Simulation summary

[r2SCAN] (10-10)-oriented Au6Ba2Sr surface (P6/mmm, hexagonal), 21.4 Å thick film: workfunction = 3.19 eV